Crystal, System, Theory, Remark, XPS chemical shift of Ta 4f7/2 from the substrate component [eV]
"bare θ-TaN(0001), ending in Ta", "surface Ta atom (bonded to 3 N, and to 2 O and Cl of the adsorbate; level with the adsorbate-free surface's top heavy atom) beside reacted MoO2Cl2 (split into ClMo (on Ta), 2 × O (on Ta) and Cl (on Ta)), coverage 1.12 per nm²", PBEsol ΔSCF on r²SCAN+rVV10 geometries, "its lab check passed, but had no case like this; the surface is metastable, as it has a lower form; other products may be lower", 0.04